DFT results

Crystal  Symmetry  Case  Method  Remark  Result
ZnPd2Mg6(11-20) slab  P-3m1  6.9 Å film  rev-vdW-DF2  -  electronic density of states near the Fermi level (within about 0.2 eV) 0.419 states/eV per atom
Zn4Au5Ge(101) slab  P4/mmm  9.4 Å film  DFT-PBEsol  -  electronic density of states near the Fermi level (within about 0.2 eV) 0.361 states/eV per atom
Sc2SbSe(11-20) slab  P-6m2  3.9 Å film  DFT-PBEsol  -  electronic density of states near the Fermi level (within about 0.2 eV) 0.687 states/eV per atom
Al3CuAg4(110) slab  P2/m  7.4 Å film  hybrid DFT (HSE06)  -  electronic density of states near the Fermi level (within about 0.2 eV) 0.285 states/eV per atom
AgAuSb  F-43m  -  hybrid DFT (HSE06)  -  electronic density of states near the Fermi level (within about 0.2 eV) 0.302 states/eV per atom; avg. Fermi velocity v_F 10.96 10⁵ m/s
ZnAgYLa(110) slab  F-43m  10.3 Å film  DFT (LDA)  -  electronic density of states near the Fermi level (within about 0.2 eV) 1.064 states/eV per atom
Cu8Rh(110) slab  I4/mmm  21.5 Å film  vdW-DF2  -  electronic density of states near the Fermi level (within about 0.2 eV) 0.431 states/eV per atom
AgPd4(10-11) slab  R-3m  9.5 Å film  DFT (r2SCAN)  -  electronic density of states near the Fermi level (within about 0.2 eV) 1.599 states/eV per atom
PtCaP  P-6m2  -  hybrid DFT (HSE06)  -  electronic density of states near the Fermi level (within about 0.2 eV) 0.314 states/eV per atom; avg. Fermi velocity v_F 8.703 10⁵ m/s
Cu2Al  P-3m1  (10-10) surface, 7.1 Å film  DFT (r2SCAN)  doubtful: the cells may differ in a second way, such as a distortion that only some of them made, so their differences needn't come from the stated change  electronic density of states near the Fermi level (within about 0.2 eV) 0.277 states/eV per atom
Ta5Rh  Cmmm  (010) surface, 20.3 Å film  DFT (r2SCAN)  -  electronic density of states near the Fermi level (within about 0.2 eV) 0.817 states/eV per atom
MgScGa  P-62m  (10-10) surface, 12.0 Å film  hybrid DFT (HSE06)  -  electronic density of states near the Fermi level (within about 0.2 eV) 0.415 states/eV per atom
AuCu2Sn3  R-3  (11-20) surface, 10.9 Å film  DFT-PBEsol  -  electronic density of states near the Fermi level (within about 0.2 eV) 0.439 states/eV per atom
In4Co2Sc5(100) slab  Pbam  7.5 Å film  DFT (LDA)  -  electronic density of states near the Fermi level (within about 0.2 eV) 0.754 states/eV per atom
SnAu(110) slab  P4/mmm  19.5 Å film  DFT-PBEsol  -  electronic density of states near the Fermi level (within about 0.2 eV) 0.413 states/eV per atom
PtLa2Ba(11-20) slab  R-3m  8.4 Å film  optB88-vdW  -  electronic density of states near the Fermi level (within about 0.2 eV) 1.591 states/eV per atom